First-principles data

## tetragonal Be4CdTe5 [I-4]
HSEsol results
electronic permittivity: 7.05
lowest optical vibration at Γ: 75 cm⁻¹
highest vibration at Γ, with the longitudinal shift: 499 cm⁻¹

## orthorhombic GaZn2O2N [Cmc21]
r²SCANh results
electronic permittivity: 4.33
lowest optical vibration at Γ: 85 cm⁻¹
highest vibration at Γ, with the longitudinal shift: 725 cm⁻¹